Simulation summary

We ran r2SCAN+D3(BJ) on Ca4In3 (R-3, #148) and found that its density of states within about 0.4 eV of the Fermi energy is 0.470 states/eV per atom.
We ran PBEsol+D3(BJ)+U on Ba2LaCu3O7 (P4mm) and found that its density of states within about 0.4 eV of the Fermi energy is 0.394 states/eV per atom.
When Ta5Mo3 (I4mm, #107) is calculated with r2SCAN meta-GGA, the density of states within about 0.4 eV of the Fermi energy is 0.858 states/eV per atom.
When a neutral V vacancy (next to 4 Cr and 4 Mo) in V4MoCr3 (Pmmm) (32-atom cell) is calculated with HSE06 hybrid DFT, the density of states within about 0.4 eV of the Fermi energy is 0.715 states/eV per atom.
When Sc2OS2 (P4/nmm, #129) is calculated with r2SCAN+D3(BJ), the density of states within about 0.4 eV of the Fermi energy is 0.172 states/eV per atom.
We ran HSE06 hybrid DFT on Pb_{Co} in β-cobalt (1 of 27 replaced) and found that its density of states within about 0.4 eV of the Fermi energy is 0.387 states/eV per atom, its DOS spin polarization near EF is -46.58 % and its maximum site-projected spin moment is 1.978 μ_B.
When Ti_{Zr} in Hf3Zr3VBi2 (P31m, #157) (1 of 9 replaced) is calculated with mBEEF (remark: doubtful: the cells may differ in a second way, such as a distortion that only some of them made, so their differences needn't come from the stated change), the density of states within about 0.4 eV of the Fermi energy is 0.790 states/eV per atom.
When Li_{Al} (8-fold site) in Pd5Al3 (Pbam, #55) (1 of 12 replaced) is calculated with HSE06 hybrid DFT, the density of states within about 0.4 eV of the Fermi energy is 0.231 states/eV per atom.
We ran r2SCAN+SOC on Sn_{Mg} (next to 2 Ag, 1 Au, 5 La and 4 Mg) in Mg4La2AuAg (Amm2, #38) (1 of 16 replaced) and found that its density of states within about 0.4 eV of the Fermi energy is 0.598 states/eV per atom.
We ran HSE06 hybrid DFT on Sn_{i}^0 in BaCuSn (P-6m2, #187) (cell size N_atoms = 24) and found that its density of states within about 0.4 eV of the Fermi energy is 0.445 states/eV per atom.
When WPt9In2 (P4/mmm, #123) is calculated with r2SCAN-L, the density of states within about 0.4 eV of the Fermi energy is 0.517 states/eV per atom.
When Ag substituting for Pd (13-fold site) in Pd3Ge (I4/mcm) (1 in 24) is calculated with DFT-LDA, the density of states within about 0.4 eV of the Fermi energy is 0.304 states/eV per atom.
We ran DFT (PBEsol) on Sn_{Cd}^0 (site 2 of 2) in Cd3SnSe4 (P4/mmm, #123) (cell size N_atoms = 32) and found that its density of states within about 0.4 eV of the Fermi energy is 0.183 states/eV per atom.
We ran HSE06 hybrid DFT on Ti_{Zr} in ZrRuRhGa (F-43m, #216) (1 of 8 replaced) and found that its density of states within about 0.4 eV of the Fermi energy is 0.083 states/eV per atom.
We ran MS-B86bl on Mg2PdBi (P4/mmm) and found that its density of states within about 0.4 eV of the Fermi energy is 0.351 states/eV per atom.
We ran rVV10 on Te_{I} in ZrIBr2 (Amm2, #38) (1 of 8 replaced) and found that its density of states within about 0.4 eV of the Fermi energy is 0.406 states/eV per atom.
We ran r2SCAN meta-GGA on Mg2Y (I41/amd) and found that its density of states within about 0.4 eV of the Fermi energy is 0.842 states/eV per atom.
When V12Al3Ge (Pmmm, #47) is calculated with DFT (PBEsol), the density of states within about 0.4 eV of the Fermi energy is 1.344 states/eV per atom.
We ran r2SCAN+SOC on Rh2Au3Zn4 (P-3m1, #164) and found that its density of states within about 0.4 eV of the Fermi energy is 0.256 states/eV per atom.
We ran r2SCAN meta-GGA on Zr3TiN4 (Cmmm, #65) and found that its density of states within about 0.4 eV of the Fermi energy is 0.367 states/eV per atom.
When Vac_{Ga}^0 (site 1 of 3) in La4Ga3Sn (Pmm2, #25) (cell size N_atoms = 32) is calculated with HSE06 hybrid DFT, the density of states within about 0.4 eV of the Fermi energy is 0.779 states/eV per atom.
When Cu_{Ta} in 1T-tantalum(IV) sulfide (1 of 9 replaced) is calculated with HSE06 hybrid DFT, the density of states within about 0.4 eV of the Fermi energy is 0.304 states/eV per atom.
When In3Ga3Se8 (R-3m, #166) is calculated with optB88-vdW, the density of states within about 0.4 eV of the Fermi energy is 0.271 states/eV per atom.
When Cd_{In} (13-fold site) in In8GaSn6 (R-3, #148) (1 of 16 replaced) is calculated with r2SCAN meta-GGA, the density of states within about 0.4 eV of the Fermi energy is 0.453 states/eV per atom.